Simulation summary

## Cl2GeY2 [R-3m]
DFT-HSE06 results
computed monolayer bandgap Eg: 0.55 eV

## GaITe [Pmn21]
DFT-HSE06 results
computed monolayer bandgap Eg: 2.54 eV

## ISeY [Pmmn]
r²SCAN+rVV10 results
computed monolayer bandgap Eg: 2.79 eV
computed energy gap of an isolated layer including spin–orbit effects: 2.63 eV

## As2S2Se [R-3m]
DFT-HSE06 results
computed monolayer bandgap Eg: 1.43 eV

## CaSn3Br8 [R-3m]
DFT-HSE06 results
computed monolayer bandgap Eg: 3.24 eV

## Bi2Sn2Te5 [P-3m1]
r²SCAN+rVV10 results
computed monolayer bandgap Eg: 0.22 eV
computed minimum vertical band gap of the free-standing layer: 0.34 eV
computed energy gap of an isolated layer including spin–orbit effects: 0.00 eV

## GeSb [P-3m1]
DFT-HSE06 results
computed monolayer bandgap Eg: 1.09 eV

## Cr2F10Xe [P-1]
DFT-HSE06 results
computed monolayer bandgap Eg: 2.67 eV

## C7H8KNO3 [P21/c]
DFT-HSE06 results
computed monolayer bandgap Eg: 4.33 eV

## PaS4Sb [C2/m]
DFT-HSE06 results
computed monolayer bandgap Eg: 1.99 eV

## F4Ge [I4/mmm]
DFT-HSE06 results
computed monolayer bandgap Eg: 7.27 eV

## C7H12AgNO3S [C2]
DFT-HSE06 results
computed monolayer bandgap Eg: 4.61 eV

## Sn2Sb2Te5 [P-3m1]
r²SCAN+rVV10 results
computed monolayer bandgap Eg: 0.07 eV
computed minimum vertical band gap of the free-standing layer: 0.14 eV
computed energy gap of an isolated layer including spin–orbit effects: 0.00 eV

## C6H4CuN6O4 [C2/m]
DFT-HSE06 results
computed monolayer bandgap Eg: 3.47 eV

## Rb2H4TeO6 [C2/c]
DFT-HSE06 results
computed monolayer bandgap Eg: 4.76 eV

## F9KS2 [P-1]
DFT-HSE06 results
computed monolayer bandgap Eg: 5.44 eV

## Br6NiSn [P-31c]
DFT-HSE06 results
computed monolayer bandgap Eg: 3.10 eV

## AgF11Pd2 [Ibam]
DFT-HSE06 results
computed monolayer bandgap Eg: 1.22 eV

## BrLuO [P4/nmm]
r²SCAN+rVV10 results
computed monolayer bandgap Eg: 5.04 eV

## I6MgMn2 [C2/m]
DFT-HSE06 results
computed monolayer bandgap Eg: 3.49 eV

## C8H7EuO9S [P-1]
DFT-HSE06 results
computed monolayer bandgap Eg: 2.65 eV

## Cl5K [Cm]
DFT-HSE06 results
computed monolayer bandgap Eg: 4.20 eV

## PaHI2 [R3m]
r²SCAN+rVV10 results
computed monolayer bandgap Eg: 0.00 eV
computed energy gap in the semiconducting spin channel of a single layer: 3.65 eV

## Cl7SeTa3 [P3m1]
r²SCAN+rVV10 results
computed monolayer bandgap Eg: 1.09 eV

## AlInS4Tl2 [Pmn21]
DFT-HSE06 results
computed monolayer bandgap Eg: 2.86 eV

## ScTe3 [P21/m]
r²SCAN+rVV10 results
computed monolayer bandgap Eg: 0.00 eV

## P5Sb [Cm]
DFT-HSE06 results
computed monolayer bandgap Eg: 1.93 eV

## BrCr2ITe2 [Pmm2]
r²SCAN+rVV10 results
computed monolayer bandgap Eg: 0.00 eV

## RbS3TlZr [P21/m]
DFT-HSE06 results
computed monolayer bandgap Eg: 2.42 eV

## CrNiSe4 [P2/m]
r²SCAN+rVV10 results
computed monolayer bandgap Eg: 0.00 eV

## B2H6Sr [R3m]
DFT-HSE06 results
computed monolayer bandgap Eg: 5.96 eV

## Bi2Ca2Se5 [P-3m1]
DFT-HSE06 results
computed monolayer bandgap Eg: 2.00 eV